Calculated properties

Compound, System, Method, Remark, Energy of a triplet state above the singlet [eV]
a free-standing (010) film of 2 cation layers cut from polar orthorhombic (Pca21) Hf0.5Zr0.5O2, "polar axis c, Hf and Zr in alternate planes, in-plane lattice relaxed, with areas as cut, bare", r2SCAN+rVV10, "not checked against measurements; the film left that phase as it relaxed, and what it became depends on the search; rough", 5.9